Calculated properties

| compound | symmetry | method | net magnetic moment μ [μ_B/atom] |
|---|---|---|---|
| Be4 K1 P3 | P-43m, cubic | r²SCAN | 0.00 |
| Ca1 O6 Ru2 | P-31m, trigonal | r²SCAN | 0.00 |
| Fe1 Ge1 Pd1 S4 Sn1 | Pca21, orthorhombic | r2SCAN+rVV10 | 0.00 |
| clinopyroxene-type lithium metavanadate | - | r²SCAN | 0.00 |
| Al1 F7 Mn1 | Pmmn, orthorhombic | r2SCAN+U | 0.00 |
| LaAu3C3 | P21/m | r²SCAN | 0.00 |
| Bi2FeTe5 | P-1 | r2SCAN+rVV10 | 0.03 |
| Tl2Hg2Cd4Te7 | P42nm | r2SCAN+rVV10 | 0.00 |